{"compound": "Cu1 Pt2 Si4", "space_group": "No. 166", "method": "r²SCAN", "volume [A^3/atom]": 16}